Calculated properties

## orthorhombic NbMo2BC (Cmcm, no. 63), partner: GaN(10-10)
r²SCAN+rVV10 results
work of adhesion to GaN(10−10) by r2SCAN+rVV10: 3.31 J/m²